Within DFT-HSE06, As4 Li2 Mn3 Zn2 (space group #121) is found to have a theoretical bandgap energy of 1.56 eV.
Within r2SCAN+rVV10, antiperovskite Mn3NiN (space group Pm-3m) is found to have a ρ of 6.84 g/cm3, a cohesive energy of 4.41 eV per atom and a Fermi-level density of states of 0.57 per eV per atom.
germanium monotelluride (GeTe) (space group #62) was studied in DFT-HSE06, where its theoretical minimum direct energy gap equals 0.84 eV.
Within PBE+U, F6 Fe1 Ga1 (space group #74) is found to have a largest atom-resolved magnetic moment of 4.02 μ_B, a saturation magnetization of 0.00 T and an energy of the lowest non-ferromagnetic order relative to the ferromagnetic state of -50 meV per magnetic atom.